At the vdW-DF2 level, ZrTiTe₄ [C2/m, no. 12] (remark: doubtful: it includes the strain energy of another functional's geometry) shows a formation enthalpy of -0.72 eV per atom.
According to HSE06+D3(BJ), Ac2H2ClFI2 [R3m] (2 + 2 superlattice) has a calculated band-gap energy of 2.20 eV.
According to HSE06 hybrid DFT, CsRbMgCdSb₂ [Pmm2, no. 25] (superlattice period 1 + 1) has a volume of 35.9 Å3/atom.
At the SCAN+rVV10 level, TaSeS [R3m, no. 160] (superlattice period 4 + 4) shows a near-Fermi-level density of states (DOS, window half-width ≈ 0.4 eV) of 0.619 states/eV per atom.
According to PET-OMAD-S (machine-learned potential), CuIrAl₄ [Pmmn, no. 59] (superlattice period 2 + 2) has a volume of 16.3 Å3/atom.
At the DFT (PBEsol) level, FrKAu2Te2 [P-3m1] shows a formation enthalpy of -0.61 eV per atom.
According to DFT (PBEsol), CrFeNi₈ [P4/n, no. 85] (superlattice period 2 + 2) (remark: doubtful) has a magnetic moment of 0.28 μB/atom.
At the PET-MAD-S 1.6 (machine-learned potential) level, Pb₂SeS [P4/mmm, no. 123] (superlattice period 1 + 1) shows a volume of 28.2 Å3/atom.
At the EAM (force field) level, Ni₆CuAu [P2/c, no. 13] (superlattice period 2 + 2) shows a volume of 11.7 Å3/atom.
At the PET-OMat-S (machine-learned potential) level, NiPt₂Zn [P4/mmm, no. 123] shows a B0 of 194 GPa.
According to r2SCAN meta-GGA, NiPtCu₆ [I4mm, no. 107] (superlattice period 1 + 1) has a ρ_calc of 11.11 g/cm³, a mean nearest-neighbour (NN) spacing of 2.514 Å, an a-axis length of 3.671 Å, a c lattice constant of 14.09 Å, a mean separation ⟨d⟩ between platinum and its 12 closest neighbors of 2.599 Å and a mean separation ⟨d⟩ between nickel and its 12 closest neighbors of 2.524 Å.
According to HISS, FeCo2Ir2ZnGa2 [P4mm] (1 + 1 superlattice) has a near-Fermi-level density of states (DOS, window half-width ≈ 0.4 eV) of 0.296 states/eV per atom, a spin polarisation in the vicinity of the Fermi level of -26.75 % and a highest spin magnetic moment among all atomic sites of 3.453 μ_B.
According to r2SCAN meta-GGA, Co₂CuSn [Amm2, no. 38] has a magnetic moment of 0.72 μB/atom.
According to r2SCAN meta-GGA, SnSeS [I2₁2₁2₁, no. 24] (superlattice period 1 + 1) has a conduction-band effective mass of 0.31 m_0.
At the MACE-MPA-0 (machine-learned potential) level, Ti4Co [I4/m] shows a Voigt–Reuss–Hill shear modulus of 28.63 GPa, an E_VRH of 79.66 GPa, an elastic stiffness constant C11 of 172.4 GPa, an elastic stiffness constant C12 of 92.72 GPa, an elastic stiffness constant C13 of 90.26 GPa and an elastic stiffness constant C33 of 207.7 GPa.
According to vdW-DF-cx, ScPtPdCd [I4̄m2, no. 119] (remark: doubtful: it includes the strain energy of another functional's geometry) has a formation enthalpy of -0.88 eV per atom.